| Formula | Space group | Case | Functional | Result |
|---|---|---|---|---|
| EuCo2Al9 | P6/mmm | 151Eu Mössbauer spectrum | r2SCAN meta-GGA | isomer shift against EuF3 (Eu) -11.4 mm/s; quadrupole coupling (Eu) -5.89 mm/s; field gradient Vzz (Eu) -4.68 ×10²¹ V/m²; field gradient's asymmetry (Eu) 0.00 |
| RbEuBi | P4/nmm | 151Eu Mössbauer spectrum | r2SCAN+rVV10 | isomer shift against EuF3 (Eu) -9.5 mm/s; quadrupole coupling (Eu) 5.39 mm/s; field gradient Vzz (Eu) 4.29 ×10²¹ V/m²; field gradient's asymmetry (Eu) 0.00 |
| SnEuCs2Cl6 | Fm-3m, No. 225 | Mössbauer hyperfine parameters of 151Eu | r2SCAN+rVV10 | isomer shift against EuF3 (Eu) -12.7 mm/s; quadrupole coupling (Eu) 0.00 mm/s |
| Bi2CdEu | I4/mmm, No. 139 | Mössbauer hyperfine parameters of 151Eu | r2SCAN+rVV10 | isomer shift against EuF3 (Eu) -11.0 mm/s; quadrupole coupling (Eu) 3.54 mm/s; field gradient Vzz (Eu) 2.81 ×10²¹ V/m²; field gradient's asymmetry (Eu) 0.00 |
| BiEuRa2O6 | R-3, No. 148 | Mössbauer hyperfine parameters of 151Eu | r2SCAN meta-GGA | isomer shift against EuF3 (Eu) 2.5 mm/s |